First-principles data

Compound, Symmetry, Case, Functional, Remark, "E_b to the dislocation (E_b > 0 attractive), E_F − E_VBM = 0.57 eV [eV]", "E_b to the dislocation (E_b > 0 attractive), E_F − E_VBM = 1.74 eV [eV]"
SiC, "P63mc, #186", "Nb_Si at the Si core of the vacancy-type Frank partial dislocation, polytype 4H, Burgers vector b = 1/4[0001], line sense ⟨11-20⟩, fault lying in (0001), best core structure located, defects 12.3 Å apart along the core", r2SCAN meta-GGA, this method missed its lab check in Si, 1.32, 1.80